Computed values

formula  space group  case  theory  atomic volume [Å³ per atom]
Cd2SnPbGe2P2As2  No. 1  (100) biaxial strain, ε = +0.8%  GGA-PBEsol  24.1